Computed values

Within r2SCAN, the 10 O atoms (those within 4 Å of the defect) at interstitial H (charge -1; as H on metal; nearest metals Ga at 1.6 Å, Zn at 1.7 Å, In at 3.3 Å, Ga at 3.4 Å and In at 3.4 Å) in a-InGaZnO$_4$ (low density, 5.24 g/cc) (remark: not checked against measurements; a learned potential made the glass; usually not the lowest form at this charge; without the cell's charged background, about 0.2 eV higher per unit of positive charge) is found to have a mean initial-state O 1s binding-energy shift (relative to the same atoms without the defect) of -0.09 eV.

The 15 O atoms (those within 4 Å of the defect) at an O vacancy holding one H (charge -1; as H on metal; the missing O was bonded to 3 Ga; nearest metals Ga at 1.5 Å, Ga at 1.7 Å, Ga at 2.1 Å, Ga at 3.2 Å and Ga at 3.4 Å) in amorphous oxide of Ga and Zn in the atomic ratio 5:1 was studied in r2SCAN (remark: not checked against measurements; a learned potential made the glass; metals trap two of the electrons, and in HSE06 such forms are almost never as stable as charge +1; without the cell's charged background, about 0.2 eV higher per unit of positive charge), where its mean initial-state O 1s binding-energy shift (relative to the same atoms without the defect) equals -0.09 eV.

Within PBEsol on r²SCAN geometries, the model's 24 O atoms bonded to three Ta in the amorphous Ta2O5 in a stack of amorphous Ta2O5 between TiN(001) electrodes (remark: atoms' shifts narrowly missed their lab check; one small model of the interface; the shift's zero is unsure by a few tenths of an eV) is found to have a mean initial-state O 1s binding-energy shift (relative to the mean line 3 to 5.5 Å from the metal in the amorphous Ta2O5) of 0.14 eV, a lowest initial-state O 1s binding-energy shift (relative to the mean line 3 to 5.5 Å from the metal in the amorphous Ta2O5) of -0.25 eV and a highest initial-state O 1s binding-energy shift (relative to the mean line 3 to 5.5 Å from the metal in the amorphous Ta2O5) of 0.49 eV.

The model's 72 O atoms bonded to two Si in the amorphous SiO2 in a stack of SiO$_2$ on Si$_{0.75}$Ge$_{0.25}$(110) pseudomorphic to Si was studied in PBEsol on HSE06 geometries (remark: atoms' shifts narrowly missed their lab check; one small model of the interface), where its mean initial-state O 1s binding-energy shift (relative to the mean line inside the amorphous SiO2) equals 0.02 eV, its lowest initial-state O 1s binding-energy shift (relative to the mean line inside the amorphous SiO2) equals -0.22 eV and its highest initial-state O 1s binding-energy shift (relative to the mean line inside the amorphous SiO2) equals 0.22 eV.

The 14 O atoms (those within 4 Å of the defect) at an O vacancy holding one H (charge -1; as H on metal; the missing O was bonded to 3 In; nearest metals In at 1.4 Å, In at 2.1 Å, In at 2.3 Å, Zn at 2.9 Å and Zn at 3.3 Å) in amorphous oxide with a metal composition of In:Ga:Zn = 4:2:3 was studied in r2SCAN (remark: not checked against measurements; a learned potential made the glass; it may ionize in a larger cell; metals trap two of the electrons, and in HSE06 such forms are almost never as stable as charge +1; without the cell's charged background, about 0.2 eV higher per unit of positive charge), where its mean initial-state O 1s binding-energy shift (relative to the same atoms without the defect) equals -0.12 eV.

The 12 O atoms (those within 4 Å of the defect) at an O vacancy holding one H (charge +1; as H on metal; the missing O was bonded to 4 In; nearest metals In at 1.9 Å, In at 2.3 Å, In at 2.3 Å, In at 2.4 Å and In at 3.8 Å) in amorphous oxide with a metal composition of In:Ga:Zn = 5:1:6 was studied in r2SCAN (remark: not checked against measurements; a learned potential made the glass; without the cell's charged background, about 0.2 eV higher per unit of positive charge), where its mean initial-state O 1s binding-energy shift (relative to the same atoms without the defect) equals 0.14 eV.

Within r2SCAN, the 11 O atoms (those within 4 Å of the defect) at an O vacancy (charge +2; the missing O was bonded to 4 In; nearest metals In at 2.0 Å, In at 2.3 Å, In at 2.4 Å, In at 2.4 Å and Ga at 3.3 Å) in amorphous In-Ga-Zn oxide (In:Ga:Zn = 3:1:2) (remark: not checked against measurements; a learned potential made the glass; includes a lasting rearrangement of the glass; without the cell's charged background, about 0.2 eV higher per unit of positive charge) is found to have a mean initial-state O 1s binding-energy shift (relative to the same atoms without the defect) of 0.08 eV.

The 10 non-hydroxyl O atoms (those within 4 Å of the defect) at interstitial H (charge +1; as a hydroxyl; nearest metals In at 2.5 Å, Zn at 2.5 Å, In at 2.7 Å, In at 2.7 Å and Zn at 2.7 Å) in amorphous In-Ga-Zn oxide (In:Ga:Zn = 1:1:2) was studied in r2SCAN (remark: not checked against measurements; a learned potential made the glass; without the cell's charged background, about 0.2 eV higher per unit of positive charge), where its mean initial-state O 1s binding-energy shift (relative to the same atoms without the defect) equals 0.15 eV.

The 10 O atoms (those within 4 Å of the defect) at interstitial H (charge -1; as H on metal; nearest metals In at 1.9 Å, In at 1.9 Å, In at 2.6 Å, In at 2.6 Å and In at 3.8 Å) in glassy In$_2$O$_3$ was studied in r2SCAN (remark: not checked against measurements; a learned potential made the glass; usually not the lowest form at this charge; without the cell's charged background, about 0.2 eV higher per unit of positive charge), where its mean initial-state O 1s binding-energy shift (relative to the same atoms without the defect) equals -0.14 eV.

Within PBEsol on HSE06 geometries, the model's 2 O atoms bonded to three Hf and one Si in the amorphous HfO2 in a stack of film of HfO$_2$ on SiO$_2$-covered Si(001) (remark: atoms' shifts narrowly missed their lab check; one small model of the interface; includes this model's interface dipole) is found to have a mean initial-state O 1s binding-energy shift (relative to the mean line inside the amorphous SiO2 on the channel's upper face) of 0.60 eV, a lowest initial-state O 1s binding-energy shift (relative to the mean line inside the amorphous SiO2 on the channel's upper face) of 0.59 eV and a highest initial-state O 1s binding-energy shift (relative to the mean line inside the amorphous SiO2 on the channel's upper face) of 0.60 eV.

The model's 20 O atoms bonded to two Zr and one Hf in the orthorhombic Hf0.5Zr0.5O2 in a stack of o-Hf$_{0.5}$Zr$_{0.5}$O$_2$(100) on a-Al$_2$O$_3$ was studied in PBEsol on HSE06 geometries (remark: atoms' shifts narrowly missed their lab check; one small model of the interface; the alloy is an ordered stand-in), where its mean initial-state O 1s binding-energy shift (relative to the mean line inside the orthorhombic Hf0.5Zr0.5O2) equals -0.17 eV, its lowest initial-state O 1s binding-energy shift (relative to the mean line inside the orthorhombic Hf0.5Zr0.5O2) equals -0.45 eV and its highest initial-state O 1s binding-energy shift (relative to the mean line inside the orthorhombic Hf0.5Zr0.5O2) equals 0.03 eV.

Within r2SCAN, the 108 O atoms in amorphous Ga2O3 (defect-free, quenched sample 3) (remark: not checked against measurements; a learned potential made the glass) is found to have a mean initial-state O 1s binding-energy shift (of the 96 bonded to 3 Ga, relative to the mean of all) of -0.01 eV and a mean initial-state O 1s binding-energy shift (of the 11 bonded to 4 Ga, relative to the mean of all) of 0.16 eV.

The 19 O atoms (those within 4 Å of the defect) at an O vacancy holding two H (charge 0; as two H on metals; the missing O was bonded to 4 In; nearest metals In at 2.1 Å, In at 2.2 Å, In at 2.7 Å, In at 3.0 Å and In at 3.5 Å) in amorphous oxide of In and Zn in the atomic ratio 2:1 was studied in r2SCAN (remark: not checked against measurements; a learned potential made the glass; the structure isn't a minimum in HSE06), where its mean initial-state O 1s binding-energy shift (relative to the same atoms without the defect) equals 0.00 eV.

Within r2SCAN, the 13 O atoms (those within 4 Å of the defect) at an O vacancy holding one H (charge +1; as H on metal; the missing O was bonded to 1 In, 1 Ga and 1 Zn; nearest metals Zn at 1.8 Å, In at 2.2 Å, Ga at 2.7 Å, Zn at 3.3 Å and Zn at 3.7 Å) in amorphous oxide with a metal composition of In:Ga:Zn = 1:3:2 (remark: not checked against measurements; a learned potential made the glass; without the cell's charged background, about 0.2 eV higher per unit of positive charge) is found to have a mean initial-state O 1s binding-energy shift (relative to the same atoms without the defect) of 0.07 eV.

The 12 O atoms (those within 4 Å of the defect) at interstitial H (charge -1; as H on metal; nearest metals Ga at 1.6 Å, Ga at 2.5 Å, In at 2.7 Å, Ga at 2.9 Å and Ga at 3.4 Å) in amorphous In-Ga-Zn oxide (In:Ga:Zn = 1:4:1) was studied in r2SCAN (remark: not checked against measurements; a learned potential made the glass; usually not the lowest form at this charge; without the cell's charged background, about 0.2 eV higher per unit of positive charge), where its mean initial-state O 1s binding-energy shift (relative to the same atoms without the defect) equals -0.14 eV.

The 14 O atoms (those within 4 Å of the defect) at an O vacancy holding one H (charge -1; as H on metal; the missing O was bonded to 2 Ga and 1 Zn; nearest metals Ga at 1.3 Å, Ga at 2.0 Å, Zn at 2.1 Å, Ga at 3.1 Å and Ga at 3.3 Å) in amorphous Ga-Zn oxide (Ga:Zn = 2:1) was studied in r2SCAN (remark: not checked against measurements; a learned potential made the glass; metals trap two of the electrons, and in HSE06 such forms are almost never as stable as charge +1; without the cell's charged background, about 0.2 eV higher per unit of positive charge), where its mean initial-state O 1s binding-energy shift (relative to the same atoms without the defect) equals -0.08 eV.

The 13 O atoms (those within 4 Å of the defect) at interstitial H (charge -1; as H on metal; nearest metals In at 1.8 Å, Ga at 2.6 Å, Zn at 2.7 Å, Zn at 2.7 Å and In at 2.7 Å) in amorphous oxide with a metal composition of In:Ga:Zn = 2:1:1 was studied in r2SCAN (remark: not checked against measurements; a learned potential made the glass; usually not the lowest form at this charge; includes a lasting rearrangement of the glass; without the cell's charged background, about 0.2 eV higher per unit of positive charge), where its mean initial-state O 1s binding-energy shift (relative to the same atoms without the defect) equals -0.18 eV.

Within r2SCAN, the 13 O atoms (those within 4 Å of the defect) at an O vacancy holding one H (charge +1; as H on metal; the missing O was bonded to 3 In and 1 Zn; nearest metals Zn at 1.9 Å, In at 2.2 Å, In at 2.6 Å, In at 2.7 Å and Zn at 2.7 Å) in amorphous In-Zn oxide (In:Zn = 1:1) (remark: not checked against measurements; a learned potential made the glass; without the cell's charged background, about 0.2 eV higher per unit of positive charge) is found to have a mean initial-state O 1s binding-energy shift (relative to the same atoms without the defect) of 0.14 eV.

Within PBEsol on r²SCAN geometries, the model's 3 O atoms bonded to one Si and one W in the amorphous SiO2 in a stack of W(110)/a-SiO$_2$/W(110) (+1.8 O/nm²) (remark: atoms' shifts narrowly missed their lab check; one small model of the interface; the stack has a lower, rebuilt form; the shift's zero is unsure by a few tenths of an eV) is found to have a mean initial-state O 1s binding-energy shift (relative to the mean line 3 to 5.5 Å from the metal in the amorphous SiO2) of -0.19 eV, a lowest initial-state O 1s binding-energy shift (relative to the mean line 3 to 5.5 Å from the metal in the amorphous SiO2) of -0.39 eV and a highest initial-state O 1s binding-energy shift (relative to the mean line 3 to 5.5 Å from the metal in the amorphous SiO2) of -0.06 eV.

Within r2SCAN, the 12 non-hydroxyl O atoms (those within 4 Å of the defect) at interstitial H (charge +1; as a hydroxyl; nearest metals In at 2.5 Å, In at 2.7 Å, Ga at 2.7 Å, In at 2.8 Å and In at 2.9 Å) in amorphous oxide with a metal composition of In:Ga:Zn = 10:1:1 (remark: not checked against measurements; a learned potential made the glass; includes a lasting rearrangement of the glass; without the cell's charged background, about 0.2 eV higher per unit of positive charge) is found to have a mean initial-state O 1s binding-energy shift (relative to the same atoms without the defect) of 0.18 eV.

The 11 O atoms (those within 4 Å of the defect) at an O vacancy (charge 0; the missing O was bonded to 1 Ga and 3 Zn; nearest metals Zn at 1.5 Å, Ga at 1.6 Å, Zn at 2.2 Å, Zn at 2.6 Å and Zn at 2.8 Å) in amorphous oxide with a metal composition of In:Ga:Zn = 1:1:4 was studied in r2SCAN (remark: not checked against measurements; a learned potential made the glass; includes a lasting rearrangement of the glass), where its mean initial-state O 1s binding-energy shift (relative to the same atoms without the defect) equals 0.04 eV.

Within r2SCAN, the 13 O atoms (those within 4 Å of the defect) at an O vacancy holding one H (charge -1; as H on metal; the missing O was bonded to 1 In and 2 Ga; nearest metals Ga at 1.6 Å, Ga at 2.2 Å, In at 2.5 Å, Ga at 2.7 Å and Ga at 3.5 Å) in amorphous oxide with a metal composition of In:Ga:Zn = 2:3:1 (remark: not checked against measurements; a learned potential made the glass; it may ionize in a larger cell; metals trap two of the electrons, and in HSE06 such forms are almost never as stable as charge +1; without the cell's charged background, about 0.2 eV higher per unit of positive charge) is found to have a mean initial-state O 1s binding-energy shift (relative to the same atoms without the defect) of -0.17 eV.

The 11 O atoms (those within 4 Å of the defect) at interstitial H (charge -1; as H on metal; nearest metals Ga at 1.8 Å, In at 1.9 Å, Ga at 2.8 Å, In at 3.1 Å and In at 3.3 Å) in amorphous In-Ga-Zn oxide (In:Ga:Zn = 2:2:1) was studied in r2SCAN (remark: not checked against measurements; a learned potential made the glass; usually not the lowest form at this charge; without the cell's charged background, about 0.2 eV higher per unit of positive charge), where its mean initial-state O 1s binding-energy shift (relative to the same atoms without the defect) equals -0.24 eV.

Within r2SCAN, the 11 non-hydroxyl O atoms (those within 4 Å of the defect) at interstitial H (charge +1; as a hydroxyl; nearest metals Ga at 2.4 Å, Zn at 2.5 Å, Ga at 3.1 Å, In at 3.2 Å and Zn at 3.7 Å) in amorphous oxide with a metal composition of In:Ga:Zn = 3:2:1 (remark: not checked against measurements; a learned potential made the glass; without the cell's charged background, about 0.2 eV higher per unit of positive charge) is found to have a mean initial-state O 1s binding-energy shift (relative to the same atoms without the defect) of 0.16 eV.